Computed values

formula & space group & case & method & remark & result \\
\hline
strontium tin oxide (Sr$_2$SnO$_4$) & Cmce & -3% (100) biaxial strain, out-of-plane dimension fixed & rigid-ion Morse (force field) & doubtful & E$_{strained}$ − E$_{unstrained}$ 24.46 meV per atom; average in-plane stress (tensile positive) -9.425 GPa \\
strontium calcium nitride (SrCa$_2$N$_2$) & P-3m1 & - & r2SCAN meta-GGA & - & cell volume per atom 18.6 Å^3/atom \\
antiperovskite InLa$_3$O & - & 1 GPa & MACE-MPA-0 (machine-learned potential) & without LO-TO splitting & highest phonon wavenumber at q = 0 (without LO–TO splitting) 252 1/cm \\
Ta-V compound Ta$_5$V & Cmmm & under biaxial strain of +2.25% in the (010) plane & r2SCAN meta-GGA & - & density of states within about 0.2 eV of the Fermi energy 1.415 states/eV per atom; E$_{strained}$ − E$_{unstrained}$ 12.34 meV per atom; average in-plane stress (tensile positive) 4.844 GPa \\
HgPb$_3$STe$_3$ & R3m & - & WC & doubtful: the gap is so narrow that the bands may be crossed or inverted & calculated direct gap E$_g$,dir 0.571 eV \\
BeCd$_3$Se$_2$Te$_2$ & C2 & - & DFT (PBEsol) & - & longitudinal sound velocity v$_l$ (polycrystalline) 3.663 km s⁻¹; polycrystalline transverse sound velocity 1.844 km s⁻¹; Debye temperature Θ$_D$ from the average sound velocity 203.8 K \\
Rh-Ag-Sn compound Rh$_2$AgSn & Fm-3m & - & DFT (PBEsol) & - & E$_f$ -0.26 eV/atom \\
zinc cobalt nitride (Zn$_2$Co$_2$N) & P4/mmm & - & DFT (PBEsol) & - & calculated E$_g$ 0.00 eV \\
AlB$_2$N$_3$ & Imm2 & 4 GPa & HSE06 hybrid DFT & - & calculated direct gap E$_g$,dir 4.791 eV \\
BiGa$_6$N$_2$P$_2$Sb & P1 & - & r2SCAN meta-GGA & - & E$_f$ -0.16 eV/atom \\
Cd$_3$MgS$_3$Se & P3m1 & 3 GPa & HSE06 hybrid DFT & - & ΔV/V -4.702 % \\
CGe$_4$Si & P3m1 & 1.5 GPa & HSE06 hybrid DFT & - & min. optical phonon freq. at Γ (imag. as negative) 67.45 1/cm \\